When rhombohedral Hg₄ZnSeTe₄(11-20) surface (space group R3m) (thickness t = 6.7 Å) is calculated with DFT (LDA), the ionization energy is 5.17 eV.
When a (100) film of KMgBi (about 7 Å thick (on the ordered crystal's own axes), with In for the outermost K) is calculated with PBE+rVV10L, the ionization energy is 4.49 eV.
When orthorhombic In₂Al₃P₅(100) surface (space group Imm2) (thickness t = 6.0 Å) is calculated with RPBE+D3(BJ), the ionization energy is 5.37 eV.
When trigonal GeSi₃(11-20) surface (space group P3m1) (H-passivated thin film, t = 3.9 Å) is calculated with HSE06@PBE, the ionization energy is 6.01 eV.
We ran DFT (LDA) on a sheet of PbSn3O4 (space group Pmm2) (1 layer) (remark: doubtful) and found that its ionization energy is 5.64 eV.
We ran HSE06@PBE on a sheet of MoTeSe and found that its ionization energy is 5.11 eV.
When a (010) film of lead telluride (PbTe) (thickness ≈ 8 Å) is calculated with HSEsol, the ionization energy is 5.05 eV.
When a (11-20) film of InGaSb₂ (ca. 9 Å thick, outermost antimony exchanged for arsenic) is calculated with DFT (LDA), the ionization energy is 5.00 eV.
When the (110) surface of InP (F-43m) is measured, the ionisation energy is 5.68 eV (single crystal, (110) face, photoelectric threshold). We ran DFT (PBE) on zinc-blende indium phosphide(110) surface (thickness t = 6.3 Å) and found that its ionization energy is 5.22 eV.
We ran PBEsol+D3 on trigonal In₂AlP₃(11-20) surface (space group P3m1) (thickness t = 6.2 Å) and found that its ionization energy is 5.38 eV.
We ran DFT (LDA) on monoclinic LaCu₂InO₄(010) surface (space group C2/m) (thickness t = 3.6 Å) and found that its ionization energy is 5.44 eV.
When CuPt-ordered GaAlAs₂(11-20) surface (space group R3m) (thickness t = 4.0 Å) is calculated with DFT (r2SCAN), the ionization energy is 5.71 eV.